First-principles data

substitutional I on one Al site 1.1 Å below the Al-terminated Al<sub>3</sub>Ti(110) surface, off-site relaxation of I
functional: rev-vdW-DF2
height of I above the clean surface's top atoms: 0.59 Å
displacement of I from the lattice site: 1.70 Å
distance from I to the nearest Al: 2.91 Å
distance from I to the nearest Ti: 3.11 Å
Bader charge of I: -0.83 e
largest displacement of a host atom: 0.33 Å

I-doped stepped Ir(211) (one substitutional dopant in the top plane), off-site relaxation of I
functional: rev-vdW-DF2
remark: metastable, as the impurity lies lower away from the site
height of I above the clean surface's top atoms: 1.03 Å
displacement of I from the lattice site: 1.69 Å
distance from I to the nearest Ir: 2.67 Å
Bader charge of I: 0.04 e
largest displacement of a host atom: 0.07 Å

I_Si in TiSi<sub>2</sub>(111) (C54 phase, Si termination, depth 4.4 Å), axis convention a < b < c
functional: rev-vdW-DF2
remark: the clean surface is partly reconstructed
height of I above the clean surface's top atoms: -4.30 Å
displacement of I from the lattice site: 0.10 Å
distance from I to the nearest Ti: 2.63 Å
distance from I to the nearest Si: 2.76 Å
Bader charge of I: -0.64 e
largest displacement of a host atom: 0.38 Å

I substituting for one Al atom at a depth of 4.3 Å in Al/Rh-terminated RhAl(110)
functional: rev-vdW-DF2
height of I above the clean surface's top atoms: -4.23 Å
displacement of I from the lattice site: 0.08 Å
distance from I to the nearest Rh: 2.61 Å
distance from I to the nearest Al: 3.06 Å
Bader charge of I: 0.21 e
largest displacement of a host atom: 0.17 Å

I in place of one W atom in the top plane of the W(110) surface, I relaxes off the site
functional: rev-vdW-DF2
height of I above the clean surface's top atoms: 1.74 Å
displacement of I from the lattice site: 2.01 Å
distance from I to the nearest W: 2.84 Å
Bader charge of I: -0.39 e
largest displacement of a host atom: 0.09 Å

Co/Si-terminated CoSi(100) with one Si atom 4.4 Å below the surface replaced by I
functional: rev-vdW-DF2
height of I above the clean surface's top atoms: -4.33 Å
displacement of I from the lattice site: 0.06 Å
distance from I to the nearest Co: 2.41 Å
distance from I to the nearest Si: 2.86 Å
Bader charge of I: 0.01 e
largest displacement of a host atom: 0.21 Å

Ni-terminated δ-Ni<sub>2</sub>Si(100) with I substituted for one Ni atom 4.4 Å below the surface, axes chosen so that b < a < c
functional: rev-vdW-DF2
remark: metastable, as a structure with a displaced host atom lies over 1 eV lower
height of I above the clean surface's top atoms: -4.00 Å
displacement of I from the lattice site: 0.41 Å
distance from I to the nearest Ni: 2.48 Å
distance from I to the nearest Si: 2.76 Å
Bader charge of I: 0.01 e
largest displacement of a host atom: 0.78 Å

I substituting for one Co atom at a depth of 3.8 Å in Co/Si-terminated CoSi<sub>2</sub>(110)
functional: rev-vdW-DF2
height of I above the clean surface's top atoms: -3.52 Å
displacement of I from the lattice site: 0.27 Å
distance from I to the nearest Si: 2.72 Å
Bader charge of I: -0.51 e
largest displacement of a host atom: 0.75 Å

Si/Ti-terminated Ti<sub>5</sub>Si<sub>3</sub>(0001) with one Ti atom 5.1 Å below the surface replaced by I, off-site relaxation of I
functional: rev-vdW-DF2
remark: a whole plane shifted sideways, so it may depend on the slab's size
height of I above the clean surface's top atoms: -4.10 Å
displacement of I from the lattice site: 1.47 Å
distance from I to the nearest Ti: 2.63 Å
distance from I to the nearest Si: 2.91 Å
Bader charge of I: -0.75 e
largest displacement of a host atom: 0.55 Å

I_Si in NiSi<sub>2</sub>(111) (Si-terminated, top-plane site), off-site relaxation of I
functional: rev-vdW-DF2
height of I above the clean surface's top atoms: 1.11 Å
displacement of I from the lattice site: 1.11 Å
distance from I to the nearest Ni: 2.84 Å
distance from I to the nearest Si: 3.42 Å
Bader charge of I: -0.22 e
largest displacement of a host atom: 0.10 Å

I_Al in Al<sub>3</sub>Ta(110) (Al-terminated, top-plane site), off-site relaxation of I
functional: rev-vdW-DF2
height of I above the clean surface's top atoms: 1.57 Å
displacement of I from the lattice site: 2.09 Å
distance from I to the nearest Al: 2.61 Å
distance from I to the nearest Ta: 3.10 Å
Bader charge of I: -0.65 e
largest displacement of a host atom: 0.24 Å

I_Ru defect 4.3 Å beneath the Al-terminated (100) surface of RuAl
functional: rev-vdW-DF2
height of I above the clean surface's top atoms: -4.35 Å
displacement of I from the lattice site: 0.05 Å
distance from I to the nearest Al: 2.78 Å
distance from I to the nearest Ru: 2.83 Å
Bader charge of I: -0.67 e
largest displacement of a host atom: 0.27 Å

I in place of one Nb atom in the top plane of the Nb(110) surface, I relaxes off the site
functional: rev-vdW-DF2
height of I above the clean surface's top atoms: 1.73 Å
displacement of I from the lattice site: 1.98 Å
distance from I to the nearest Nb: 2.89 Å
Bader charge of I: -0.58 e
largest displacement of a host atom: 0.13 Å

substitutional I on one Si site 0.4 Å below the Si-terminated NbSi<sub>2</sub>(10-12) surface, off-site relaxation of I
functional: rev-vdW-DF2
height of I above the clean surface's top atoms: 0.45 Å
displacement of I from the lattice site: 0.94 Å
distance from I to the nearest Nb: 2.88 Å
distance from I to the nearest Si: 3.29 Å
Bader charge of I: -0.42 e
largest displacement of a host atom: 0.13 Å

iodine replacing one host atom in the outermost plane of the titanium (0001) surface, off-site relaxation of I
functional: rev-vdW-DF2
remark: magnetic, but relaxed without spin; metastable, as a structure with a displaced host atom lies lower
height of I above the clean surface's top atoms: 1.32 Å
displacement of I from the lattice site: 1.32 Å
distance from I to the nearest Ti: 3.21 Å
Bader charge of I: -0.74 e
largest displacement of a host atom: 0.12 Å